{"formula": "cesium strontium yttrium chloride (CsSrYCl₆)", "sg": "P312", "xc": "r2SCAN with spin–orbit coupling", "valence-band spin splitting Δv [meV]": 16, "spin-splitting energy ΔE (CB) [meV]": 29}
{"formula": "C₇H₅NO₅Pb", "sg": "P2₁/c", "xc": "r2SCAN with spin–orbit coupling", "valence-band spin splitting Δv [meV]": 0.00, "spin-splitting parameter α of the valence band [eV Å]": 0.00, "spin-splitting energy ΔE (CB) [meV]": 0.00, "SOC-induced spin-splitting parameter α (conduction band) [eV Å]": 0.00}